First-principles data

r²SCAN on HSE06 geometries run on wurtzite gallium nitride, phosphorus–phosphorus complex (P_N–P_N), charge +1, spin 1/2, about Cs symmetry, nucleus: Ga with 3 N at 1.92 Å and 1 P at 2.29 Å, 2.29 Å from the atom with the most spin, mean of 2 alike (remark: this charge is never the stable one) finished: ⁶⁹Ga quadrupole coupling constant = 23.5 MHz, site spin magnetisation (Voronoi-cell integration) = 0.050 electrons
PBEsol on HSE06 geometries run on beta-Ga2O3 (C2/m), Be on Ga's site next to Mg on Ga's site, charge -1, spin 1/2, on the Ga site with 4 O at a mean 1.84 Å and the Ga site with 6 O at a mean 2.00 Å, about C1 symmetry, nucleus: Ga with 4 O at 1.83 to 1.86 Å, 3.53 Å from the atom with the most spin finished: ⁶⁹Ga quadrupole coupling constant = -17.9 MHz, site spin magnetisation (Voronoi-cell integration) = -0.001 electrons